Simulation summary

formula	symmetry	functional	result
Y₄Ti₃SnO₁₄	R3̄m	DFT-r2SCAN	calculated band-gap energy 3.51 eV
hexagonal lithium peroxide	-	DFT-r2SCAN	phonon thermal conductivity κph in the direction where it is highest, from the Boltzmann equation with r2SCAN at 300 K 7.28 W/mK